Simulation summary

When the reaction BH2* → BH* + H* (decomposition of an adsorbed fragment; the group's H moves to a surface Si atom that is three or more bonds from its site, and its B atom bonds to a surface Si atom that is two bonds from its site) at the two atoms of one dimer (Si-BH2 and Si-H) on otherwise clean 2×1-reconstructed Si(001) under an in-plane strain of −3.0% (2.22 nm² cell) is calculated with HSE06-D3(BJ)//r²SCAN+rVV10 (remark: r2SCAN+rVV10 missed its lab check on barriers; a state with two lone dangling bonds may have a lower, spin-polarized form; the surface rearranged as it relaxed), the Ea is 1.99 eV and the reverse activation barrier Ea(rev) is 2.31 eV.
When the reaction BCl3 → BCl2* + Cl* on a-Al2O3 with a surface OH coverage of 7.2 per nm² (1.11 nm² cell) is calculated with optB88-vdW//r²SCAN+rVV10 (remark: r2SCAN+rVV10 missed its lab check on barriers; includes a surface proton's move; one patch of a glass that a learned potential made; other bonds change too; the slab has a lower form), the activation barrier relative to the adsorbed state is 0.41 eV.